{"formula": "Rb3Cu3Se2S", "sg": "Cmcm", "case": "no spin", "xc": "r²SCAN+rVV10", "E_form [eV atom⁻¹]": -0.8}
{"formula": "orthorhombic Np-Al compound NpAl4", "sg": "Imma, no. 74", "xc": "r²SCAN", "E_form [eV atom⁻¹]": -0.3}
{"formula": "Ta4NbC5", "sg": "P63/mmc", "xc": "r²SCAN", "E_form [eV atom⁻¹]": -0.7}
{"formula": "orthorhombic lithium barium iodide Li2BaI4", "sg": "Pnma, no. 62", "xc": "r²SCAN+rVV10", "E_form [eV atom⁻¹]": -1.7}
{"formula": "trigonal Cd2OF2", "sg": "P-3m1, no. 164", "xc": "r²SCAN+rVV10", "E_form [eV atom⁻¹]": -2.0}
{"formula": "tetragonal calcium ruthenium iridium silicide Ca2Ru3IrSi4", "sg": "P4_2/mcm, no. 132", "xc": "r²SCAN", "E_form [eV atom⁻¹]": -0.9}
{"formula": "rhombohedral yttrium rhodium germanide Y2Rh3Ge", "sg": "R-3m, no. 166", "xc": "r²SCAN", "E_form [eV atom⁻¹]": -0.9}
{"formula": "tetragonal ZrNCl", "sg": "P4/nmm, no. 129", "xc": "r²SCAN+D4", "E_form [eV atom⁻¹]": -2.0}
{"formula": "orthorhombic MgMoO4·H2O", "sg": "Fddd, no. 70", "xc": "r²SCAN", "E_form [eV atom⁻¹]": -2.0}
{"formula": "NiAs-type FeSb", "sg": "P63/mmc", "xc": "r²SCAN", "E_form [eV atom⁻¹]": 0.1, "experimental value": "formation enthalpy = -10 kJ/mol"}
{"formula": "gamma-FeSi2", "xc": "r²SCAN", "E_form [eV atom⁻¹]": -0.1, "experimental value": "FeSi2 (Cmce): formation enthalpy = -81.17 kJ/mol"}
{"formula": "tetragonal barium calcium telluride BaCa4Te5", "sg": "I4/m, no. 87", "xc": "r²SCAN+rVV10", "E_form [eV atom⁻¹]": -1.9}
{"formula": "enargite-type Cu3PS4", "xc": "r²SCAN", "E_form [eV atom⁻¹]": -0.4}
{"formula": "scheelite-type WSrO4", "xc": "r²SCAN+rVV10", "E_form [eV atom⁻¹]": -2.9, "experimental value": "formation enthalpy = -1621.3 kJ/mol, or -2.8006 eV/atom (298 K)"}
{"formula": "cubic copper selenide CuSe", "sg": "F-43m, no. 216", "xc": "r²SCAN", "E_form [eV atom⁻¹]": -0.2, "experimental value": "CuSe (hexagonal, P63/mmc): formation enthalpy = -40 kJ/mol"}
{"formula": "vacancy-ordered double perovskite HfCs2Cl6", "xc": "r²SCAN", "E_form [eV atom⁻¹]": -2.3}
{"formula": "GdPt2Sn", "sg": "P63/mmc", "xc": "r²SCAN", "E_form [eV atom⁻¹]": -1.0}
{"formula": "tetragonal InAsO4", "sg": "I4_1/a, no. 88", "xc": "r²SCAN+rVV10", "E_form [eV atom⁻¹]": -1.7, "experimental value": "InAsO4 (phase not stated): formation enthalpy = -1.69 eV/atom (298 K)"}
{"formula": "tetragonal rhodium tin boride Rh3SnB", "sg": "P4/mbm, no. 127", "xc": "r²SCAN", "E_form [eV atom⁻¹]": -0.5}
{"formula": "orthorhombic barium copper iron oxide Ba2CuFeO5", "sg": "Pmmm, no. 47", "xc": "r²SCAN+U", "E_form [eV atom⁻¹]": -2.1}
{"formula": "Nb3WC4", "sg": "Pm-3m", "xc": "r²SCAN", "E_form [eV atom⁻¹]": -0.4}
{"formula": "tetragonal cesium ruthenium arsenide CsRuAs", "sg": "P4/nmm, no. 129", "xc": "GGA-PBE", "E_form [eV atom⁻¹]": -0.4}
{"formula": "rhombohedral titanium tantalum aluminum carbide Ti2Ta4Al2C5", "sg": "R-3m, no. 166", "xc": "r²SCAN", "E_form [eV atom⁻¹]": -0.7}
{"formula": "hexagonal Li-Ac-Rh compound Li2Ac3Rh7", "sg": "P6_3/mmc, no. 194", "xc": "r²SCAN", "E_form [eV atom⁻¹]": -0.5}